According to r²SCAN, tetragonal Y₄S₅ [I4/m] has an energy width ΔE of the transparent range above the lowest plasmon resonance of 0.97 eV, a spectral width of the hyperbolic region of 0.00 eV, a CIE 1976 a,b chroma of 35, a lightness index L* of 33, a redness (a*) of 34 and a b* (yellowness/blueness) of -8.